First-principles data

Crystal, Space group, Case, Method, Result
inverse perovskite Sr3GeO, Pnma, "Se substituting for O, 1 of 8 replaced", DFT-r2SCAN, lattice parameter a 7.338 Å; cell length b 10.26 Å; c-axis lattice parameter 7.208 Å; average distance from the dopant site to its 6 nearest neighbors 2.879 Å; per-atom volume change ΔV/V0 5.210 %
La2BiTe(110) surface, I4_1/amd, 9.2 Å thick layer, DFT (LDA), density of states within about 0.2 eV of the Fermi energy 0.658 states/eV per atom